First-principles data

orthorhombic Ag3 Au1 Pd4 Pt1 in Imm2 by PBEsol => density of states within about 0.4 eV of the Fermi level 0.737 states/eV per atom, energy of mixing from PtPd4Ag4 and PtPd4Au4 in the I4/mmm structure -6.966 meV/atom
4Hb-tantalum diselenide, Re_Ta (site 2 of 2), 1 in every 12 substituted by rVV10 => density of states within about 0.4 eV of the Fermi level 0.501 states/eV per atom
NbMo11Al4 in I-42m by r²SCAN => density of states within about 0.4 eV of the Fermi level 0.394 states/eV per atom
hexagonal Ba1 Ge4 Pd6 in P-6m2, In_Ge (9-fold site), 1 in every 12 substituted by AM05 => density of states within about 0.4 eV of the Fermi level 0.424 states/eV per atom
trigonal Se2 Te4 Zr3 in P-3m1 by LDA => density of states within about 0.4 eV of the Fermi level 0.306 states/eV per atom
orthorhombic Co1 In2 in Fddd by WC => density of states within about 0.4 eV of the Fermi level 0.936 states/eV per atom
tetragonal Al3 Hf1 Ni12 in P4/mmm by AM05 => density of states within about 0.4 eV of the Fermi level 0.948 states/eV per atom, spin polarisation near the Fermi level -14.96 %, largest spin moment on one atom 0.199 μB
tetragonal As4 Hf1 La4 O4 Ru2 Zr1 in I-42m by r²SCAN => density of states within about 0.4 eV of the Fermi level 0.263 states/eV per atom, energy of mixing from La2ZrRuAs2O2 and La2HfRuAs2O2 in the P-4m2 structure -0.127 meV/atom
monoclinic Au1 Ge2 Zr1 in C2/m by PBEsol => density of states within about 0.4 eV of the Fermi level 0.438 states/eV per atom
trigonal Al2 Ca1 Mg1 Zn2 in P-3m1, Ga_Zn, 1 in every 12 substituted by HSE06 => density of states within about 0.4 eV of the Fermi level 0.313 states/eV per atom
tetragonal Ba1 In6 Zn1 in P4/mmm by r2SCAN+rVV10 => density of states within about 0.4 eV of the Fermi level 0.280 states/eV per atom
tetragonal Nb1 Ni2 Zn3 in P4/mmm, Mn_Ni, 1 in every 8 substituted by HSE06 (remark: doubtful: the cell isn't fully relaxed) => density of states within about 0.4 eV of the Fermi level 0.301 states/eV per atom, spin polarisation near the Fermi level 7.15 %, net spin moment of the cell 7.982 μB, largest spin moment on one atom 4.312 μB
monoclinic Al1 As2 Ga3 N2 in Pm by PBEsol => density of states within about 0.4 eV of the Fermi level 0.145 states/eV per atom
gamma-CuTi-type TiAg, Ni_Ag, with 25% nickel by AM05 => density of states within about 0.4 eV of the Fermi level 0.641 states/eV per atom
tetragonal Al3 Au4 La2 Si1 in P-4m2, Pd_Au (site 1 of 3), 1 in every 16 substituted by PBEsol => density of states within about 0.4 eV of the Fermi level 0.514 states/eV per atom
tetragonal Al2 Au1 Zr1 in P4/mmm, Pd_Au, 1 in every 8 substituted by HSE06 => density of states within about 0.4 eV of the Fermi level 0.340 states/eV per atom
tetragonal Ca2 Cu1 P3 Pt7 in I-4m2, V_P (q = 0) (5-fold site), 26-atom simulation cell by r²SCAN (remark: doubtful: the cell's symmetry or starting geometry may have kept it from a lower structure) => density of states within about 0.4 eV of the Fermi level 0.495 states/eV per atom
orthorhombic Mo1 Nb1 S8 Ta2 in Pmm2, V_S (q = 0) (next to 2 Nb and 1 Ta), 24-atom simulation cell by r2SCAN+D3(BJ) => density of states within about 0.4 eV of the Fermi level 0.387 states/eV per atom
tetragonal Al2 Co2 Hf1 Ir2 Mn1 in P-4m2, V_Hf (q = 0), 32-atom simulation cell by PBEsol => density of states within about 0.4 eV of the Fermi level 0.597 states/eV per atom, spin polarisation near the Fermi level 35.99 %, net spin moment of the cell 16.96 μB, largest spin moment on one atom 2.901 μB
monoclinic Cu2 Sc2 Zn3 in C2/m, Ga_Zn (12-fold site), 1 in every 12 substituted by HSE06 => density of states within about 0.4 eV of the Fermi level 0.444 states/eV per atom
orthorhombic Al4 Ni1 Ru3 in Pmmm, Pd_Ni, 1 in every 4 substituted by HSE06 => density of states within about 0.4 eV of the Fermi level 0.268 states/eV per atom
monoclinic Ni2 Pd1 Pt1 in Cm, V_Pd (q = 0), 36-atom simulation cell by PBEsol (remark: doubtful: it relaxed to a cell whose proportions differ from the given one's by over 8%) => density of states within about 0.4 eV of the Fermi level 1.509 states/eV per atom, spin polarisation near the Fermi level -57.12 %, net spin moment of the cell 18.42 μB, largest spin moment on one atom 0.854 μB
La6In2CO in Fm-3m, Sc substituting for In, 1 in 8 by PBEsol => density of states within about 0.4 eV of the Fermi level 0.741 states/eV per atom
hexagonal In1 Sc1 Zr1 in P63/mmc by HSEsol => density of states within about 0.4 eV of the Fermi level 0.956 states/eV per atom